Simulation summary

LaAuIn5 (P4/mmm, tetragonal)
functional: r2SCAN+SOC
density of states within about 0.2 eV of the Fermi level: 0.379 states/eV per atom

C2As2F12N2Te4 (P21/c, monoclinic)
functional: rVV10
remark: doubtful
hole mass (harmonic mean over directions): 3.240 m_e